{"compound": "gas-phase dissociative electron attachment e⁻ + AlMe2(NSi2H6) → AlMe2 + NSi2H6⁻", "method": "ωB97M-V//ωB97X-D3(BJ)", "remark": "not checked against measurements", "thermochemical threshold at 0 K [eV]": 2.07}
{"compound": "the gas-phase dissociative ionization e⁻ + Hf(NMe2)2(OMe) → Hf(NMe2)2 + OCH3⁺ (rearranged) + 2 e⁻", "method": "PBE0-D3(BJ)//ωB97X-D3(BJ)", "remark": "not checked against measurements", "thermochemical threshold at 0 K [eV]": 12.27}
{"compound": "gas-phase dissociative electron attachment e⁻ + CoCp(CO)(N2) → CoCp(N2)⁻ + CO", "method": "r2SCAN-D4//ωB97X-D3(BJ)", "remark": "not checked against measurements; the double hybrid and the other functionals disagree; a ground state's spin is unsure", "thermochemical threshold at 0 K [eV]": 0.93}
{"compound": "AsH3⁺ + YCl3 + 2e⁻ fragmentation channel of gas-phase YCl3(AsH3) under electron impact", "method": "r2SCAN-D4//ωB97X-D3(BJ)", "remark": "not checked against measurements", "thermochemical threshold at 0 K [eV]": 10.43}
{"compound": "gas-phase dissociative electron attachment e⁻ + TaO(OMe)2 → Ta(OMe)2⁻ + O", "method": "B2GP-PLYP-D3(BJ)//ωB97X-D3(BJ)", "remark": "not checked against measurements; a ground state's spin is unsure; spin-contaminated", "thermochemical threshold at 0 K [eV]": 7.57}
{"compound": "the gas-phase dissociative electron attachment e⁻ + Rh(CO)(CNMe) → Rh(CO)⁻ + CNMe", "system": "CNMe: methyl isocyanide", "method": "CCSD(T)//ωB97X-D3(BJ)", "remark": "not checked against measurements", "thermochemical threshold at 0 K [eV]": 0.39}
{"compound": "process AsOF2(g) + e⁻ → AsF2(g) + O⁺(g) + 2e⁻", "method": "ωB97M-V//ωB97X-D3(BJ)", "remark": "not checked against measurements", "thermochemical threshold at 0 K [eV]": 17.11}
{"compound": "gas-phase ion-pair formation e⁻ + GeH3Et → GeH2Et⁺ + H⁻ + e⁻", "method": "CCSD(T)//ωB97X-D3(BJ)", "remark": "not checked against measurements", "thermochemical threshold at 0 K [eV]": 10.11}
{"compound": "gas-phase ion-pair formation e⁻ + AlH(nBu) → AlH⁻ + nBu⁺ (rearranged) + e⁻", "method": "CCSD(T)//ωB97X-D3(BJ)", "remark": "not checked against measurements", "thermochemical threshold at 0 K [eV]": 8.66}
{"compound": "the gas-phase ion-pair formation e⁻ + FeBr(CO) → Fe(CO)⁺ + Br⁻ + e⁻", "method": "r2SCAN-D4//ωB97X-D3(BJ)", "remark": "not checked against measurements", "thermochemical threshold at 0 K [eV]": 8.04}
{"compound": "dissociative attachment process e + RuF3(NH2) → F⁻ + RuF2(NH2) in the gas phase", "method": "PBE0-D3(BJ)//ωB97X-D3(BJ)", "remark": "not checked against measurements; a ground state's spin is unsure", "thermochemical threshold at 0 K [eV]": 0.36}
{"compound": "gas-phase dissociative electron attachment e⁻ + CF3CF=CHF → CHF=CF + CF3⁻", "system": "parent molecule: (Z)-1,2,3,3,3-pentafluoropropene", "method": "B2GP-PLYP-D3(BJ)//ωB97X-D3(BJ)", "remark": "not checked against measurements", "thermochemical threshold at 0 K [eV]": 2.97}
{"compound": "Mo⁻ formation from gaseous Mo(OH) by electron attachment with loss of neutral OH", "method": "ωB97M-V//ωB97X-D3(BJ)", "remark": "not checked against measurements", "thermochemical threshold at 0 K [eV]": 3.00}
{"compound": "the gas-phase ion-pair formation e⁻ + CF3CH2CHF2 → CHF2CH2CF2⁺ + F⁻ + e⁻", "system": "parent molecule: 1,1,1,3,3-pentafluoropropane", "method": "ωB97M-V//ωB97X-D3(BJ)", "remark": "not checked against measurements", "thermochemical threshold at 0 K [eV]": 9.97}
{"compound": "AsH⁻ + NH2 channel of dissociative attachment to AsH(NH2) in the gas phase", "method": "CCSD(T)//ωB97X-D3(BJ)", "remark": "not checked against measurements", "thermochemical threshold at 0 K [eV]": 1.66}
{"compound": "e + W(NH2)3 → NH2 + W(NH2)2+ + 2e (dissociative ionization, gas phase)", "method": "ωB97M-V//ωB97X-D3(BJ)", "remark": "not checked against measurements", "thermochemical threshold at 0 K [eV]": 10.65}